Calculated properties

CuSc5 (C2/m, #12)
functional: DFT-r2SCAN
elastic modulus c44: 41.0 GPa
elastic modulus c55: 32.9 GPa
elastic modulus c66: 36.4 GPa
elastic modulus c15: -6.4 GPa
elastic modulus c25: -4.2 GPa
elastic modulus c35: 7.7 GPa

C12H14I6N2 (P-1, #2)
functional: r²SCAN+rVV10
elastic modulus c24: -1.5 GPa
elastic modulus c25: 0.0 GPa
elastic modulus c26: -0.8 GPa
elastic modulus c34: -15.1 GPa
elastic modulus c35: 0.7 GPa
elastic modulus c36: 0.3 GPa

WNb9 (P2_1/m, #11)
functional: DFT-r2SCAN
number of 4d electrons per niobium atom in filled states: 4.2
niobium 4d band centre (filled states only, Fermi level at zero): -1.70 eV
number of 5d electrons per tungsten atom in filled states: 4.9
tungsten 5d band centre (filled states only, Fermi level at zero): -1.96 eV

RbLiSnSe2 (C2/m)
functional: r²SCAN+rVV10
electron band mass: 0.40 m_0

Sr3BaO4 (Pm-3m, #221)
functional: DFT-HSE06
calculated E_g: 3.93 eV

PaSc3K3S8 (R-3m, #166)
functional: r²SCAN+rVV10
calculated E_g: 0.14 eV

Al2Au10Ca (Fmmm, #69)
functional: DFT-r2SCAN
average Bader volume of Ca: 13.8 Å³
average Bader volume of Au: 21.9 Å³
average Bader volume of Al: 5.5 Å³

Rh6LaSi3Sb (P-6m2, #187)
functional: DFT-r2SCAN
Re(ε) at 633 nm: 3.1
imaginary dielectric function ε_2(633 nm): 21

Al2Pd9Hf (P4/mmm, #123)
functional: DFT-r2SCAN
elastic modulus c11: 234 GPa
elastic modulus c12: 157 GPa
elastic modulus c13: 162 GPa
elastic modulus c33: 226 GPa
elastic modulus c44: 101 GPa
elastic modulus c66: 93.5 GPa

Ag4SO4 (I-42m, #121)
functional: DFT-r2SCAN
nearest-neighbour S–O distance: 1.49 Å
nearest-neighbour Ag–O distance: 2.40 Å

Bi4Au3AgSr2 (P-4m2, #115)
functional: r²SCAN+rVV10
(ρλ)_max (worst transport axis): 55.3 ×10⁻¹⁶ Ω m²

Rh3CaO4 (Pm-3n, #223)
functional: DFT-r2SCAN
bare intraband plasma frequency ħω_p: 3.62 eV
solar absorptivity of the opaque material: 51 %
light transmittance τ_v of a 10 nm layer: 54 %
mean imaginary dielectric constant ε₂ due to interband transitions at wavelengths of 800 to 2500 nm: 14

ScYSrTe4 (P2/m, #10)
functional: r²SCAN+rVV10
ratio of bulk to shear moduli (K/G): 1.54
longitudinal wave speed c_L: 3.64 km s⁻¹
transverse acoustic velocity: 2.15 km s⁻¹
average sound speed v_avg: 2.38 km s⁻¹
Debye temperature θ_D: 218 K
minimum phonon thermal conductivity: 0.42 W/m-K

Au3Tm3Sb4 (I-43d, #220)
functional: DFT-r2SCAN
electric field gradient V_zz at Sb: -22.9 ×10²¹ V/m²
quadrupole asymmetry parameter for antimony: 0.00
absolute value of eQV_zz/h at the antimony nucleus: 300 MHz
highest nuclear quadrupole resonance frequency of antimony: 90.1 MHz

NiHfSi3 (Cmmm, #65)
functional: DFT-r2SCAN
elastic modulus c11: 257 GPa
elastic modulus c12: 113 GPa
elastic modulus c13: 80.0 GPa
elastic modulus c22: 375 GPa
elastic modulus c23: 101 GPa
elastic modulus c33: 258 GPa

Ga3Y2Ge (Pmm2, #25)
functional: DFT-r2SCAN
electric field gradient V_zz at Ge: -4.95 ×10²¹ V/m²
quadrupole asymmetry parameter for germanium: 0.31
absolute value of eQV_zz/h at the germanium nucleus: 23.5 MHz
highest nuclear quadrupole resonance frequency of germanium: 3.88 MHz